[r²SCAN] grain boundary diffusion of S along the Σ5 (210)[001] symmetric tilt grain boundary in fcc Cu (remark: this method missed its lab check): activation enthalpy of diffusion in the [001] direction, including any defect formation enthalpy = 0.82 eV, activation enthalpy of diffusion in the [1-20] direction, including any defect formation enthalpy = 1.26 eV, minimum activation energy over directions, referenced to bulk diffusion = -0.65 eV, Qgb,min − Q_bulk + E_seg = -1.81 eV